First-principles data

1. NaSnAs [R-3m]: rev-vdW-DF2 mean atomic volume 26.1 Å³ per atom